We ran hybrid DFT (HSE06) on tetragonal ScPt5Si (P4/mmm, no. 123) and found that its density of electronic states g(E) within roughly 0.4 eV on either side of the Fermi level is 0.249 states/eV per atom. When tellurium on the selenium site (TeSe) (next to 4 Mg) in orthorhombic Mg4PbSe5 (Imm2, no. 44) (2.86% Te substitution) is calculated with DFT (PBEsol), the calculated maximum bandgap in the neighbourhood of the Fermi energy is 1.521 eV and the calculated ε(lowest unoccupied) − ε(highest occupied) is 1.521 eV. When the neutral carbon self-interstitial (C_i) in rhombohedral Y5CN4 (R-3m, no. 166) (supercell size: 30 atoms) is calculated with DFT (LDA), the density of electronic states g(E) within roughly 0.4 eV on either side of the Fermi level is 0.115 states/eV per atom. When a (001)-oriented slab of CrAl2 (t ≈ 12 Å, outermost Al atoms replaced with Mg) is calculated with DFT (PBEsol), the density of electronic states g(E) within roughly 0.2 eV on either side of the Fermi level is 0.664 states/eV per atom, the spin polarisation in the vicinity of the Fermi level is 14.23 % and the maximum site-projected spin moment is 2.917 μB. We ran PBEsol+DMFT on tetragonal FeCoAl2 (P4/mmm, no. 123) (with +2.25% equibiaxial strain applied parallel to (001)) and found that its maximum long-time d-shell magnetic moment in the paramagnetic phase is 0.523 μB and its instantaneous d-shell moment (maximum over sites) is 1.699 μB. We ran GAM on silicon on the gallium site (SiGa) in tetragonal MgIr4Zn2Ga (P4/mmm, no. 123) (1 out of 4) (remark: doubtful: it includes the strain energy of another functional's geometry) and found that its substitution energy E_sub is -1.54 eV. When the (110) tetragonal ordered CoGe0.2Si0.8 surface (P4/m, no. 83) (18.1-Å-thick slab) is calculated with BEEF-vdW, the electron work function is 4.80 eV. When aluminum on the copper site (AlCu) in L12 AuCu3 (1 out of 24) is calculated with DFT (PBEsol), the substitution energy E_sub is -0.88 eV.